{"compound": "diamond cubic silicon", "system": "bismuth–sulfur complex (BiSi–SSi), charge 0, spin 1/2, about Cs symmetry, nucleus: Si with 1 S at 2.33 Å and 3 Si at 2.33 to 2.35 Å, with the most spin, mean of 2 alike", "method": "r2SCAN on HSE06 geometries", "remark": "probably depends on the cell's size", "net spin on the atom (in its Voronoi cell) [electrons]": 0.105}